DFT results

AuGa6La (P4/mmm), +1.5% equibiaxial strain in (001)
functional: DFT-PBEsol
N(E) within ~0.2 eV of E_F: 0.273 states/eV per atom
total energy per atom referenced to zero strain: 3.509 meV atom⁻¹
mean in-plane stress (negative in compression): 1.909 GPa

AlMo5Ti (Fmm2), at a pressure of 3 GPa
functional: HSE12
N(E) within ~0.2 eV of E_F: 0.461 states/eV per atom

NTi3 (P6322)
functional: DFT-PBEsol
remark: doubtful: the average over energy may be far from the value at the Fermi level itself, and can even change the other way
N(E) within ~0.2 eV of E_F: 0.588 states/eV per atom

Pt2Si4Zr3 (C2/m), +1.5% biaxial strain in (010), no Poisson relaxation
functional: revTPSS
N(E) within ~0.2 eV of E_F: 0.304 states/eV per atom
total energy per atom referenced to zero strain: 8.576 meV atom⁻¹
mean in-plane stress (negative in compression): 5.346 GPa

C5Ta4Ti (R-3m)
functional: DFT (LDA)
N(E) within ~0.2 eV of E_F: 0.288 states/eV per atom

Ta3W (Immm)
functional: HSE12s+SOC
N(E) within ~0.2 eV of E_F: 0.783 states/eV per atom
average v_F: 5.262 10⁵ m/s

Co2Pt (P-3m1), +2% biaxial strain in (0001), no Poisson relaxation
functional: PBEsol+SOC
N(E) within ~0.2 eV of E_F: 0.947 states/eV per atom
highest spin moment of any atom: 1.784 μB
magnitude of the largest atomic orbital magnetic moment: 0.095 μB

Pd7PbP2 (I4/mmm), +1.2% biaxial strain in the (001) plane
functional: DFT-r2SCAN
remark: doubtful
N(E) within ~0.2 eV of E_F: 0.431 states/eV per atom